Computed values

With r2SCAN+rVV10//rev-vdW-DF2, we obtain for the reaction AlH3(N(CH3)3)* → AlH3* + N(CH3)3* on Al/Rh-terminated RhAl(110) precovered with 15.8 Rh per nm² (simulation cell of 1.01 nm² in the surface plane) (remark: the same calculation in rev-vdW-DF2 missed its lab check on clean surfaces' barriers; only an estimate, as no saddle converged) an energy of the transition state relative to the gas-phase reactant of -2.39 eV.